* clean Si(111)-2×2 with adatoms, band of the antisymmetric deformation of GeH3 bonded to Si (2 modes per cell) at the reacting site after the step GeH4(g) → GeH3* + H* (at an adatom and the nearest rest atom (bare Si and bare Si)), 1.5 nm² cell: r²SCAN+rVV10 (remark: not checked against measurements; this method's intensities are noisy on Si and Ge, and weak ones by twofold or more; the product may have lower forms) absolute IR intensity A per cell (E-field perpendicular to the surface) 0.1 km/mol
* α-cristobalite SiO₂(101) surface with 4.9 single silanol groups per nm², band of the bend of CH bonded to two C and Ru (mixed with the C-C stretch of CH bonded to two C and Ru; the 4th highest in wavenumber of 5 such; 2 modes per cell) at the reacting site after the step O-H* + Ru(EtCp)(dmpd) → O-Ru(EtCp)* + Hdmpd (dmpd = 2,4-dimethylpentadienyl), A_cell = 1.6 nm²: r²SCAN+rVV10 (remark: not checked against measurements; the product may have lower forms) absolute IR intensity A per cell (E-field perpendicular to the surface) 42 km/mol
* hydroxylated monoclinic HfO₂(-111) with terminal and bridging OH densities of 2.3 and 2.3 nm⁻² respectively, band of the skeletal bend at Hf bonded to seven O (mixed with the Hf-O stretch of O bonded to C and Hf; antisymmetric Hf-O stretch of O bonded to C and two Hf; one mode per cell) at the reacting site after the step O-H* + Hf(OMe)4 → O-Hf(OMe)3* + MeOH, A_cell = 1.3 nm²: rev-vdW-DF2 (remark: not checked against measurements; the product may have lower forms; less sure, as it couples to atoms that were held) absolute IR intensity A per cell (E-field perpendicular to the surface) 27 km/mol
* β-Si3N4(0001) with 6.0 NH2 and 6.0 NH per nm², band of the bend of NH bonded to two Si (mixed with the Si-N stretch of NH2 bonded to Hf and Si; the 3rd highest in wavenumber of 4 such; one mode per cell) at the reacting site before the step N-HfCl3* + NH3 → N-HfCl2(NH2)* + HCl (earlier: HfCl4 binds at N-H and loses Cl as HCl), 1.5 nm² cell: rev-vdW-DF2 (remark: not checked against measurements; less sure, as it couples to atoms that were held) absolute IR intensity A per cell (E-field perpendicular to the surface) 0.0 km/mol
* Ge(100)-(2×1):H with one H bonded to each Ge of every dimer, band of the rock of CH3 bonded to N (mixed with the antisymmetric deformation of CH3 bonded to N; the highest in wavenumber of 3 such; 3 modes per cell) at the reacting site after the step Ge-H* + Hf(NMe2)4 → Ge-Hf(NMe2)3* + HNMe2, A_cell = 1.3 nm²: r²SCAN+rVV10 (remark: not checked against measurements; this method's intensities are noisy on Si and Ge, and weak ones by twofold or more; the product may have lower forms) absolute IR intensity A per cell (E-field perpendicular to the surface) 16 km/mol
* Ru(0001) (clean), band of the bend of CH bonded to two C and Ru (mixed with the skeletal bend at CH bonded to two C and Ru; the 5th highest in wavenumber of 7 such; one mode per cell) at the reacting site after the step aniline → NHPh* + H* (aniline dissociates at a bond to H), A_cell = 1.0 nm²: r²SCAN+rVV10 (remark: not checked against measurements; the product may have lower forms) absolute IR intensity A per cell (E-field perpendicular to the surface) 0.8 km/mol
* hydroxyl-covered (0001) face of alpha-Al₂O₃ with 15.3 bridged OH groups/nm², band of the C-H stretch of CH bonded to two C (the lower in wavenumber of 2 such; 2 modes per cell) at the reacting site after the step O-H* + Hf(MeCp)2Me(OMe) → O-Hf(MeCp)2(OMe)* + CH4, A_cell = 1.4 nm²: r²SCAN+rVV10 (remark: not checked against measurements; the product may have lower forms) absolute IR intensity A per cell (E-field perpendicular to the surface) 15 km/mol
* hydroxylated bixbyite-type In₂O₃(111) (3.4 bridging OH nm⁻²), band of the O-H stretch of OH bonded to three In (3 modes per cell) at the reacting site before the step O-H* + HfCl4 → O-HfCl3* + HCl, A_cell = 1.8 nm²: PBEsol (remark: not checked against measurements; rough, from few k-points) IR band intensity per simulation cell (sum over both field directions parallel to the surface) 3.0 km/mol
* AlN(10-10) surface with each top-layer Al capped by one NH₂ and each top-layer N by one H, band of the symmetric N-H stretch of weakly hydrogen-bonded NH2 bonded to Al (4 modes per cell) at the reacting site after the step N-H* + MoO2Cl2 → N-MoO2Cl* + HCl, A_cell = 0.9 nm²: PBEsol (remark: not checked against measurements; the product may have lower forms) absolute IR intensity A per cell (E-field perpendicular to the surface) 10 km/mol
* (2×1)-reconstructed Si₀.₅Ge₀.₅(100) surface with each dimer atom capped by a single H, band of the Mo-Cl stretch of Cl bonded to Mo (mixed with the skeletal bend at Mo bonded to Cl, two O and Si; one mode per cell) at the reacting site after the step Si-H* + MoO2Cl2 → Si-MoO2Cl* + HCl, A_cell = 1.2 nm²: rev-vdW-DF2 (remark: not checked against measurements; one random arrangement of the alloy; the product may have lower forms) absolute IR intensity A per cell (E-field perpendicular to the surface) 7.6 km/mol